| compound | space group | case | functional | remark | result |
|---|---|---|---|---|---|
| tetragonal YRh₂GaSi | P4/nmm, tetragonal | - | DFT-PBEsol | - | density of states within about 0.4 eV of the Fermi level 0.561 states/eV per atom |
| Ca2Rh3AlSi4 | P-4m2 | - | WC | - | density of states within about 0.4 eV of the Fermi level 0.506 states/eV per atom |
| tetragonal TaW₅Mo₂ | I4/mmm, tetragonal | neutral W vacancy defect (Vac_W) (next to 8 W), simulation box of 32 atoms | DFT-PBEsol | - | density of states within about 0.4 eV of the Fermi level 0.516 states/eV per atom |
| SrGe2P2 | R-3m | C substituting for P, 1 in 14 | r2SCAN+rVV10 | - | density of states within about 0.4 eV of the Fermi level 0.096 states/eV per atom |
| orthorhombic SrCu₂O₃ | Cmmm, orthorhombic | Bi at the Sr position (Bi_Sr), sublattice concentration 1/6 | r2SCAN+SOC | - | density of states within about 0.4 eV of the Fermi level 0.311 states/eV per atom |
| monoclinic Ba₄Sn₃Ge₉ | Cm, monoclinic | - | DFT-PBEsol | - | density of states within about 0.4 eV of the Fermi level 0.428 states/eV per atom; shear modulus (Hill average) 30.22 GPa; Young's modulus (Hill average) 74.74 GPa; highest zone-centre vibration of the computed cell 208.5 cm⁻¹; energy of mixing from BaGe3 and BaSn3 in the I4/mmm structure 8.088 meV/atom; Poisson's ratio (Hill average) 0.236 |
| orthorhombic RuRh₂NiAl₄ | Amm2, orthorhombic | Li at the Ni position (Li_Ni), sublattice concentration 1/4 | DFT (r2SCAN) | - | density of states within about 0.4 eV of the Fermi level 0.309 states/eV per atom |
| tetragonal Sc₂RhPd | P4/mmm, tetragonal | - | DFT-PBEsol | - | density of states within about 0.4 eV of the Fermi level 0.616 states/eV per atom |
| trigonal Hf₅ZrC₄N₂ | P3m1, trigonal | Cl at the C position (Cl_C) (site 1 of 4), sublattice concentration 1/16 | DFT-PBEsol | - | density of states within about 0.4 eV of the Fermi level 0.201 states/eV per atom |
| Sr2Au3Zn4Al | C222 | Hg substituting for Au (5-fold site), 1 in 9 | optB88-vdW | - | density of states within about 0.4 eV of the Fermi level 0.446 states/eV per atom |
| tetragonal TiNb₇ | I4/mmm, tetragonal | W at the Nb position (W_Nb) (site 1 of 3), sublattice concentration 1/28 | DFT (r2SCAN) | - | density of states within about 0.4 eV of the Fermi level 1.427 states/eV per atom |
| FeIrPt6 | C2/m | Al substituting for Fe, 1 in 4 | HISS | - | density of states within about 0.4 eV of the Fermi level 0.402 states/eV per atom; spin polarisation near the Fermi level -3.69 %; net spin moment of the cell 17.02 μB; largest spin moment on one atom 3.904 μB |
| monoclinic Sc₃NiZn₂ | C2/m, monoclinic | Fe at the Ni position (Fe_Ni), sublattice concentration 1/4 | HISS | - | density of states within about 0.4 eV of the Fermi level 0.448 states/eV per atom |
| tetragonal RbO₈ | P4/mmm, tetragonal | - | r2SCAN+D3(BJ) | - | density of states within about 0.4 eV of the Fermi level 0.400 states/eV per atom |
| tetragonal ScZrBi | I4/mmm, tetragonal | Ta at the Zr position (Ta_Zr), sublattice concentration 1/10 | HSEsol | - | density of states within about 0.4 eV of the Fermi level 0.721 states/eV per atom |
| tetragonal Rb₂MoBr₅I | I4mm, tetragonal | - | vdW-DF2 | - | density of states within about 0.4 eV of the Fermi level 0.417 states/eV per atom; spin polarisation near the Fermi level 98.31 %; largest spin moment on one atom 1.667 μB |
| Y4ZnN3 | P63/mmc | neutral N interstitial, 48-atom cell | DFT-PBEsol | - | density of states within about 0.4 eV of the Fermi level 0.389 states/eV per atom |
| tetragonal CaZr₂Pd₉ | P4/mmm, tetragonal | neutral Zr vacancy defect (Vac_Zr), simulation box of 24 atoms | hybrid DFT (HSE06) | - | density of states within about 0.4 eV of the Fermi level 0.432 states/eV per atom |
| rhombohedral Ti₂Nb₂C₃N | R-3m, rhombohedral | Hf at the Ti position (Hf_Ti), sublattice concentration 1/8 | hybrid DFT (HSE06) | - | density of states within about 0.4 eV of the Fermi level 0.273 states/eV per atom |
| orthorhombic AlCoNiAg | Pmmm, orthorhombic | - | hybrid DFT (HSE06) | doubtful: it relaxed to a cell whose proportions differ from the given one's by over 8% | density of states within about 0.4 eV of the Fermi level 0.316 states/eV per atom; spin polarisation near the Fermi level -4.83 %; largest spin moment on one atom 1.964 μB |
| tetragonal BaRh₂Zn₂ | I4/mmm, tetragonal | neutral interstitial Rh (Rhᵢ), simulation box of 25 atoms | DFT (r2SCAN) | - | density of states within about 0.4 eV of the Fermi level 0.470 states/eV per atom |
| rhombohedral Zr₂Ti₂VC₅ | R-3m, rhombohedral | - | SOGGA | - | density of states within about 0.4 eV of the Fermi level 0.266 states/eV per atom |
| tetragonal BaIrGa₆ | P4/mmm, tetragonal | K at the Ba position (K_Ba), sublattice concentration 1/4 | vdW-DF2 | - | density of states within about 0.4 eV of the Fermi level 0.397 states/eV per atom |
| trigonal Cr₃WMo₂C₆ | P3m1, trigonal | - | hybrid DFT (HSE06) | - | density of states within about 0.4 eV of the Fermi level 0.185 states/eV per atom; shear modulus (Hill average) 272.1 GPa; Young's modulus (Hill average) 662.8 GPa; elastic constant C11 683.2 GPa; elastic constant C12 239.1 GPa; elastic constant C13 190.5 GPa |